DFT results

compound  symmetry  method  mean atomic volume [Å³/atom]
hexagonal H3 Ni1 Sr1  P6₃/mmc  r²SCAN  10
Ag2RhIrS4  P-3m1  HSE06  20
rhombohedral Mg1 O3 Pd1  R3̄  r²SCAN  10
trigonal ordered BaIn₂As₀.₂₅P₁.₇₅  P3m1  r2SCAN+rVV10  28